formula, space group, functional, remark, energy relative to the composition-weighted average of LiAg3ZrSe4 and LiCu3ZrSe4 in their P-43m forms [meV per atom]
LiCuAg2ZrSe4, "P-42m, #111", SevenNet-0 (machine-learned potential), doubtful: the cell and its end members may not have kept one structure, -14.80